compound  system  functional  remark  Gibbs energy change ΔG for forming the prereaction complex from the separated reactants at 25 °C [kJ/mol]
Si–Si scission of Si(SiH3)(OH)2-SiH3 (a cluster representing silicon) by HF in combination with HCl in aqueous medium  3 further explicit waters, etchant at 1 mol/L, its parts already together, associative path  PBE0-D3(BJ)/SMD//B3LYP-D4  this method missed its lab check  8.8